Simulation summary

Within r2SCAN, H interstitial defect in amorphous InGaZnO4, cooling rate = 270 K/ps (defect charge -1, H bridging two Zn at 1.67 and 1.68 Å, H to nearest O 2.69 Å) (remark: a learned potential made the glass; this method's wavenumbers just missed their lab check) is found to have an ω_max of H (harmonic) of 1485 cm⁻¹ and a QTAIM charge of H of -0.42 e.
the V_O+H complex in a-GaZnO with Ga:Zn = 1:1 (-1 charge state, H–Ga bond length 1.54 Å, shortest H···O distance 2.71 Å) was studied in r2SCAN (remark: a learned potential made the glass; this method's wavenumbers just missed their lab check), where its ω_max of H (harmonic) equals 1953 cm⁻¹ and its QTAIM charge of H equals -0.40 e.